crystal  system  functional  remark  result
Ge(100)-(2×1), with one H on each dimer atom  reaction Ge-H* + SiMe3(NMe2) → Ge-SiMe3* + HNMe2 (ligand exchange on a hydrogen-ended surface), 1.28 nm² cell  ωB97M-V//r2SCAN+rVV10  not checked against measurements  binding energy before reaction (negative if bound) -0.52 eV; E_rxn (separated products vs. separated reactants) -0.10 eV; reaction energy ΔE, separated reactants → adsorbed products (before desorption) -0.44 eV; E_des of the gaseous product 0.35 eV
clean Si(001)-2×1  reaction C2H4(g) → C2H4* (addition to dangling bonds; one C atom bonds to each site) at neighbouring atoms of two dimers in one row (bare Si and bare Si), 2.36 nm² cell  rev-vdW-DF2//r2SCAN+rVV10  not checked against measurements  binding energy before reaction (negative if bound) -0.72 eV
hydroxylated α-quartz SiO2(0001) with 9.7 geminal silanols per nm²  etch step (*O)2Si(OH)2 + HF(g) → (*O)2SiF(OH) + H2O(g) (HF replacing OH, with a neighbouring group of the surface as the proton's relay), 1.44 nm² cell  HSE06-D3(BJ)//r2SCAN+rVV10  not checked against measurements  initial-state adsorption energy E_ads (negative values indicate binding) -0.55 eV; reaction energy at infinite separation of both reactants and products -0.07 eV; reaction energy before product desorption, relative to the separated reactants -0.37 eV; desorption energy (E_des) of the gas-phase product 0.31 eV
clean Si0.5Ge0.5(001)-(2×1) strained to Si (−2.0%)  reaction BH3(g) → BH2* + H* (dissociative adsorption; BH2 goes to the Si atom and H to the Ge atom) at the two atoms of one dimer (bare Si and bare Ge), 2.36 nm² cell  HSE06-D3(BJ)//r2SCAN+rVV10  not checked against measurements; one random arrangement of the alloy  binding energy before reaction (negative if bound) -1.77 eV; overall reaction energy, from the separated reactants to the product -1.74 eV
OH-terminated amorphous InGaZnO4 (6.9 OH/nm²)  reaction O-SiH2I* + H2O → O-SiH2(OH)* + HI (co-reactant's ligand exchange; following O-H* + SiH2I2 → O-SiH2I* + HI; the grafted Si is bonded to one O of the surface), 1.16 nm² cell  RPBE//r2SCAN+rVV10  not checked against measurements; one patch of a glass that a learned potential made  binding energy before reaction (negative if bound) -0.68 eV; E_rxn (separated products vs. separated reactants) -0.28 eV; ΔE_rxn from the separated reactants to the separated products, at the most favourable site found -0.61 eV; reaction energy ΔE, separated reactants → adsorbed products (before desorption) -0.20 eV; E_des of the gaseous product -0.08 eV
bare a-HfO2  etch step CF3I(g) → CF3 (on 1 Hf and 1 O) + I (on 1 Hf) (CF3I breaking its C-I bond), 1.19 nm² cell  RPBE//r2SCAN+rVV10  not checked against measurements; one patch of a glass that a learned potential made  initial-state adsorption energy E_ads (negative values indicate binding) -0.02 eV; reaction energy ΔE_r from the isolated reactants to the product -0.59 eV
MgF2(110)  ligand transfer F* + HCl → Cl* + HF, which hands Cl to a top Mg atom (originally bonded to 5 F), 1.58 nm² cell  RPBE//r2SCAN+rVV10  not checked against measurements  initial-state adsorption energy E_ads (negative values indicate binding) -0.32 eV
H-terminated 4H-SiC(0001) (one H per surface Si atom)  etch step (*C)2SiH2 + H(g) → (*C)SiH3 + *C• (H• breaking the Si-C back bond, from the Si side; once the site has reacted with 1 H2), 0.98 nm² cell  RPBE//r2SCAN+rVV10  not checked against measurements; on the hexagonally stacked one of this polytype's two terraces  binding energy of the reactant to the surface (negative if bound) 0.08 eV
clean GaN(0001)-2×2 with Ga adatoms  reaction N2H4(g) → NH2* + NH2* (dissociative adsorption; NH2 goes to the Ga rest atom and NH2 to the Ga adatom) at an adatom and the nearest rest atom (bare Ga and bare Ga), 1.05 nm² cell  HSE06-D3(BJ)//r2SCAN+rVV10  not checked against measurements  binding energy before reaction (negative if bound) -1.90 eV; overall reaction energy, from the separated reactants to the product -3.86 eV
bare (110) facet of NiAl  etch step HCl(g) → Cl (on 1 Al and 2 Ni) + H (on 1 Al and 1 Ni) (HCl breaking its H-Cl bond), 0.92 nm² cell  RPBE//r2SCAN+rVV10  not checked against measurements  initial-state adsorption energy E_ads (negative values indicate binding) 0.00 eV; reaction energy ΔE_r from the isolated reactants to the product -0.52 eV
clean AlN(10-10)  reaction In(CH3)3(g) → In(CH3)2* + CH3* (dissociative adsorption; In(CH3)2 goes to the N atom and CH3 to the Al atom) at two top atoms that surface each other across a trough (bare Al and bare N), 1.23 nm² cell  rev-vdW-DF2//r2SCAN+rVV10  not checked against measurements  binding energy before reaction (negative if bound) -1.98 eV; overall reaction energy, from the separated reactants to the product -2.20 eV
β-Si3N4(0001), surface coverage 6.0 NH2 nm⁻² and 6.0 NH nm⁻²  reaction N-H* + GaEt3 → N-GaEt2* + C2H6 (first ligand exchange), 1.50 nm² cell  rev-vdW-DF2//r2SCAN+rVV10  not checked against measurements  binding energy before reaction (negative if bound) -0.99 eV; E_rxn (separated products vs. separated reactants) -0.89 eV; ΔE_rxn from the separated reactants to the separated products, at the most favourable site found -0.95 eV; reaction energy ΔE, separated reactants → adsorbed products (before desorption) -1.12 eV; E_des of the gaseous product 0.23 eV
β-ZrF4(-111)  ligand transfer F* + Hacac → acac* + HF, which hands acac to a top Zr atom (originally bonded to 6 F), 1.80 nm² cell  HSE06-D3(BJ)//r2SCAN+rVV10  not checked against measurements  initial-state adsorption energy E_ads (negative values indicate binding) -1.46 eV; reaction energy at infinite separation of both reactants and products -0.42 eV; reaction energy before product desorption, relative to the separated reactants -0.48 eV; desorption energy (E_des) of the gas-phase product 0.06 eV
fluorinated monoclinic ZrO2(-111), with 18.0 F per nm²  ligand transfer F* + AlCl(CH3)2 → CH3* + AlFCl(CH3), which hands CH3 to a top Zr atom (originally bonded to 5 F and 3 O), 1.33 nm² cell  ωB97M-V//r2SCAN+rVV10  not checked against measurements; the starting site has a lower form; the surface is metastable, as it has a lower form  initial-state adsorption energy E_ads (negative values indicate binding) -1.49 eV; reaction energy at infinite separation of both reactants and products 0.36 eV; reaction energy before product desorption, relative to the separated reactants -1.17 eV; desorption energy (E_des) of the gas-phase product 1.53 eV
uncovered TiN(100) surface  reaction ZrCl4 → ZrCl3* + Cl* (dissociative adsorption), 1.16 nm² cell  rev-vdW-DF2//r2SCAN+rVV10  not checked against measurements  binding energy before reaction (negative if bound) -3.38 eV; overall reaction energy, from the separated reactants to the product -2.03 eV
clean InP (110)  reaction Zn(CH3)2(g) → ZnCH3* + CH3* (dissociative adsorption; ZnCH3 goes to the P atom and CH3 to the In atom) at two top atoms that surface each other across a trough (bare In and bare P), 1.47 nm² cell  rev-vdW-DF2//r2SCAN+rVV10  not checked against measurements  binding energy before reaction (negative if bound) -0.63 eV; overall reaction energy, from the separated reactants to the product -0.66 eV
hydroxylated α-Al2O3(0001), with 15.3 bridging OH per nm²  reaction O-H* + Si2Cl6 → O-Si(SiCl3)Cl2* + HCl (first ligand exchange; SiCl3 = trichlorosilyl), 1.37 nm² cell  RPBE//r2SCAN+rVV10  not checked against measurements; that state lies past the path's highest saddle  binding energy before reaction (negative if bound) 1.11 eV
unmodified anatase TiO2(001)  etch step Br2(g) → Br and Br, at the surface (Br2 breaking its Br-Br bond), 1.28 nm² cell  rev-vdW-DF2//r2SCAN+rVV10  not checked against measurements  initial-state adsorption energy E_ads (negative values indicate binding) -0.93 eV
GaAs(110) fully covered by OH on the top Ga sites and H on the top As sites, one per site  reaction O-H* + MoO2Cl2 → O-MoO2Cl* + HCl (first ligand exchange), 1.35 nm² cell  rev-vdW-DF2//r2SCAN+rVV10  not checked against measurements  binding energy before reaction (negative if bound) -1.10 eV; E_rxn (separated products vs. separated reactants) -0.35 eV; ΔE_rxn from the separated reactants to the separated products, at the most favourable site found -0.53 eV; reaction energy ΔE, separated reactants → adsorbed products (before desorption) -0.54 eV; E_des of the gaseous product 0.19 eV